- MnAgZn in P4/nmm, neutral Mn_Zn defect, calculated in a cell of 24 atoms: vdW-DF2 (remark: doubtful) density of states within about 0.4 eV of the Fermi level 0.680 states/eV per atom, spin polarisation near the Fermi level 1.11 %, net spin moment of the cell 3.197 μB, largest spin moment on one atom 3.084 μB
- ZrNb4Mn5 in P4/mmm, (101) surface, 11.9 Å film: PET-OMat-S (machine-learned potential) surface energy 2.53 J/m2
- Ir2Co(100) surface in C2/m, 18.6 Å slab: SOGGA work function 5.16 eV
- SiSn in Fmmm, neutral H_i defect, calculated in a cell of 32 atoms: r2SCAN density of states within about 0.4 eV of the Fermi level 0.170 states/eV per atom
- NpSi3 in P4/mmm, Ti substituting for Np, 1 in 8: PBEsol density of states within about 0.4 eV of the Fermi level 1.087 states/eV per atom, spin polarisation near the Fermi level 9.21 %, net spin moment of the cell 2.869 μB, largest spin moment on one atom 2.367 μB
- Ba3HfSn2O9 in P-3m1, In_Sn defect, substitution level 1/6: vdW-DF-cx (remark: doubtful) net spin moment of the cell 0.915 μB
- Ga5AlP5As in P3m1, neutral As_Ga defect (site 3 of 5), 48-atom supercell, referenced to the pure elements: PBEsol formation energy 2.16 eV
- TaMo7(10-10) surface in R-3m, 5.1 Å slab: PBEsol density of states within about 0.2 eV of the Fermi level 1.113 states/eV per atom
- Hg3As2Cl2 in P-1, S_Cl defect, substitution level 1/10: r²SCAN+D3(BJ) lattice constant a 4.268 Å, lattice constant b 5.864 Å, lattice constant c 8.280 Å, mean distance from the doped site to its nearest neighbour 2.379 Å, change in volume per atom -2.541 %
- SrCaLaFe3O9 in P3m1: r2SCAN volume 11.2 Å³/atom
- CaP4(010) surface in P2_1/c, 5.2 Å slab: BLYP ionization potential 4.86 eV
- TiTa2Ge6(001) surface in C222, 13.5 Å slab: r2SCAN density of states within about 0.2 eV of the Fermi level 0.636 states/eV per atom
- Fe5Co3Pt2(110) surface in P4/mmm, 7.7 Å slab: PBEsol calculated band gap 0.00 eV
- Ru2CoCu4Al in R3m: r²SCAN+rVV10 density of states within about 0.4 eV of the Fermi level 0.538 states/eV per atom, spin polarisation near the Fermi level -6.49 %, largest spin moment on one atom 2.102 μB
- Rh2NiAl(110) surface in Fm-3m, 4.2 Å slab: PBEsol work function 4.93 eV
- Rb3NbSe3Te in R3m, neutral Nb_Te defect, 32-atom supercell, referenced to the pure elements: r2SCAN formation energy 7.27 eV